Simulation summary

At the RPBE//rev-vdW-DF2 level, atomic I adsorbed on Ru(0001) precovered with 1.3 dmbd per nm² (1.59 nm² cell, dmbd: 2,3-dimethylbutadiene) (remark: the same calculation in rev-vdW-DF2 missed its lab check on clean surfaces; the clean surface's cell may differ in width) shows a coverage-induced change in adsorption energy from the clean surface (positive if weaker) of 0.17 eV.